Computed values

| Crystal | Space group | System | Functional | Remark | Result |
|---|---|---|---|---|---|
| CaI2 | R-3m, #166 | selenium replacing iodine (Se_I), 1 in 24 | BEEF-vdW | - | net spin moment of the cell 1.002 μB |
| CuRbFCl2 | I4/mcm, #140 | bromine replacing fluorine (Br_F), 1 in 6 | r2SCAN | - | lattice constant a 7.418 Å; lattice constant c 8.165 Å; mean distance from the doped site to its 2 nearest neighbours 2.408 Å; change in volume per atom 4.166 % |
| InNi5Se | P4/mmm, #123 | sulfur replacing selenium (S_Se), 1 in 4 | r2SCAN | - | substitution energy -0.7 eV |
| α-Ti | P63/mmc | Ni substituting for Ti, 1 in 36 | HSE06 | - | density of states within about 0.4 eV of the Fermi level 0.697 states/eV per atom |
| CoFe | Cmme | (010) surface, 7.9 Å film | LDA | doubtful: it includes the strain energy of another functional's geometry | surface energy 3.1 J/m2 |
| MoW2Ta | Fm-3m, #225 | - | r2SCAN+rVV10 | - | density of states within about 0.4 eV of the Fermi level 0.417 states/eV per atom |
| (100)-oriented CoFeSrSi2 surface | I-4m2, #119 | 5.9 Å film | r2SCAN | doubtful | surface energy 1.4 J/m2 |
| (010)-oriented AlPt3Fe2 surface | Cmmm, #65 | 5.8 Å film | HISS | - | work function 4.8 eV |
| (0001)-oriented Mg4Ca3 surface | P63/m, #176 | 10.9 Å film | LDA | - | calculated band gap 0.0 eV |
| MgMoN2 | P63/mmc | (11-20) surface, 7.2 Å film | HSE06 | - | calculated smallest direct gap 0.765 eV |
| GaRh3CaGe | P-6m2, #187 | neutral calcium-site vacancy (V_Ca), 36-atom cell, from the pure elements | rMS-RPBEl | doubtful: it includes the strain energy of another functional's geometry | formation energy 4.1 eV |
| CdPSe2S | C2/m, #12 | two-dimensional crystal, 2 layers | r2SCAN+D3(BJ)-ATM | - | calculated smallest direct gap 2.318 eV |
| (110)-oriented CuRh5 surface | P4/mmm, #123 | 3.8 Å film | LDA | - | work function 5.5 eV |
| (10-10)-oriented IrV3Zr2 surface | P63/mmc, #194 | 8.9 Å film | HSE06 | - | calculated band gap 0.0 eV |
| Na2K3RbAs2 | P3m1, #156 | neutral hydrogen interstitial defect (H_i), 32-atom cell | PBEsol | - | calculated widest gap near the Fermi level 0.441 eV; calculated gap between filled and empty levels 0.000 eV |
| Ga2InMg9 | P4/mmm, #123 | - | PBEsol | - | bulk modulus 44 GPa |
| AlIn2Sr2 | C2/m, #12 | - | PBEsol | - | elastic Debye temperature 238.1 K |
| HfGeSi2O8 | Cmm2, #35 | - | TM | doubtful: it includes the strain energy of another functional's geometry | formation energy -2.6 eV/atom |
| FeSc6Se2 | P-62m, #189 | - | PBEsol+DMFT | - | largest lasting moment of a d shell in the paramagnet 0.327 μB; largest instantaneous moment of a d shell 1.809 μB; mass enhancement of the quasiparticles 1.075 |
| BiSc4Te3 | Pmmm, #47 | - | vdW-DF-cx | - | calculated band gap 0.0 eV |
| ZrTeSe4 | C2/m, #12 | - | r2SCAN+D3(BJ) | - | electron effective mass 0.16 m_e |
| (010)-oriented GaIn2P2As surface | Cm, #8 | 4.1 Å film | HSE03 | - | ionization potential 5.7 eV |
| Al13Ge2P10Sb5 | P1, #1 | close pair | HISS | doubtful: it includes the strain energy of another functional's geometry | interaction energy of the pair (negative for attraction) 0.226 eV |
| (100)-oriented perovskite VLaO3 surface | Pnma, #62 | 8.2 Å film | HSE06 | not the ground state | largest spin moment on one atom 1.606 μB |
| (10-10)-oriented SnPb2S2Te surface | P-3m1, #164 | 14.8 Å film | HSE06 | - | surface energy 0.2 J/m2 |
| AuIr2La3Mg3 | P31m, #157 | neutral lanthanum-site vacancy (V_La), 27-atom cell | HSE06 | - | density of states within about 0.4 eV of the Fermi level 0.466 states/eV per atom |
| GaTi3N | P4/mbm, #127 | - | r2SCAN+SOC | doubtful: it includes the strain energy of another functional's geometry | formation energy -1.1 eV/atom |
| BiLaO2Te | Fmm2, #42 | - | PBEsol | - | volume 21 Å³/atom |
| Ga2Ta5Si | Fmmm, #69 | neutral silicon-site vacancy (V_Si), 32-atom cell | r2SCAN | - | mean outward shift of the defect site's first shell of neighbours 0.004 Å; largest shift of a host atom 0.100 Å |
| Nb2TiC2 | C2/c, #15 | phosphorus replacing carbon (P_C), 1 in 12 | PBEsol | - | substitution energy 1.1 eV |
| Ti8C3N2 | C2/m | (110) surface, 10.2 Å film | HSE06 | - | work function 3.2 eV |
| (110)-oriented In2MgSr3 surface | P4/mmm, #123 | 8.6 Å film | vdW-DF-cx | - | work function 2.3 eV |